Calculated properties

Crystal  Space group  Functional  Remark  Net magnetic moment [μB/atom]
NbReO6  I4, No. 79  r2SCAN+rVV10  -  0.00
CsHBr2  I4/mcm, No. 140  r2SCAN+rVV10  -  0.00
Na5Cr(PO4)2F2  P-3, No. 147  r2SCAN+U  the magnetic order is undecided  0.17
FeNiGe  P63/mmc  r2SCAN meta-GGA  -  0.00
SbO2(OH)  Fdd2, No. 43  r2SCAN meta-GGA  -  0.00
NaTa3S6  R32, No. 155  r2SCAN+rVV10  -  0.00
Cu2Al  P-62m  r2SCAN meta-GGA  -  0.00
La5LuF18  P1, No. 1  DFT (PBEsol)  -  0.00
Cs2Sn2O3  R3m, No. 160  r2SCAN+rVV10  -  0.00
LiScO2  Fd-3m  r2SCAN meta-GGA  -  0.00
Bi3(TeO6)(BO3)  P63, No. 173  r2SCAN meta-GGA  -  0.00
Sc4Pb2C  I4/mmm, No. 139  r2SCAN meta-GGA  -  0.00
BaThAlP3  Cmcm, No. 63  r2SCAN+rVV10  -  0.00
BaPdSi  P213  r2SCAN meta-GGA  -  0.00
Nb2Pt3InSn2  Imm2, No. 44  r2SCAN meta-GGA  -  0.00
Mg5InGa  Ima2  r2SCAN meta-GGA  -  0.00